Simulation summary

CrNi5Cu2 (I4/mmm) by GGA-PBEsol => bulk modulus 217 GPa
Mo2Co2Nb3 (R-3m, rhombohedral) by HSE => DOS near EF (about ±0.2 eV) 0.654 states/eV per atom, spin polarization near the Fermi level -8.76 %, largest local magnetic moment (spin contribution) 2.110 μ_B
TaWO5 (C2/c) by MACE-MPA-0 (machine-learned potential) => volume per atom 12.7 A^3/atom
Cu2NaKTeSe (P-3m1, trigonal), +5.4% shear strain between [11-20] and [1-100] by GGA-PBEsol => strain energy per atom 6.323 meV/atom, shear stress τ 1.663 GPa